Computed values

Ta3Nb4N7 (Amm2), Hf substituting for Nb (site 4 of 4), 25% Hf
functional: DFT-r2SCAN
cell parameter a: 2.880 angstrom
unit cell dimension b: 2.963 angstrom
c-axis lattice parameter: 35.95 angstrom
⟨d⟩ from the doped site to its 6 NNs: 2.266 angstrom
relative change in volume per atom: 1.242 %

Sn4PtS8Se2 (Cm)
functional: OFR2
remark: doubtful
hole effective mass (harmonic mean over directions): 0.673 m0